Within PBEsol, GeIrF6 (P-3) (remark: doubtful: the cells may differ in a second way, such as a distortion that only some of them made, so their differences needn't come from the stated change) is found to have an energy relative to the R-3 ordering of -67.67 meV atom⁻¹.
Within HSE06, trigonal Sn6AgNi (P3, no. 143) (remark: doubtful: it includes the strain energy of another functional's geometry) is found to have an energy relative to the R-3 ordering of 16.04 meV atom⁻¹.
Within r²SCAN+rVV10, rhombohedral MnLa2CdO6 (R3, no. 146) (43% unlike-species pairs, R3 ordering) (remark: doubtful: it includes the strain energy of another functional's geometry) is found to have an energy relative to the R-3 ordering of 87.12 meV atom⁻¹.
Within HSE06, trigonal TlInF6 (P3, no. 143) is found to have an energy relative to the R-3 ordering of -0.968 meV atom⁻¹.
Within HISS, trigonal TiMgCl6 (P3, no. 143) (remark: doubtful: it includes the strain energy of another functional's geometry) is found to have an energy relative to the R-3 ordering of 24.46 meV atom⁻¹.
Within r2SCAN, CuSbF6 (P-3m1) (remark: doubtful: it includes the strain energy of another functional's geometry) is found to have an energy relative to the R-3 ordering of 124.5 meV atom⁻¹.
trigonal Hf6NO (P-3, no. 147) was studied in HSE06 (remark: doubtful: it includes the strain energy of another functional's geometry), where its energy relative to the R-3 ordering equals 5.102 meV atom⁻¹.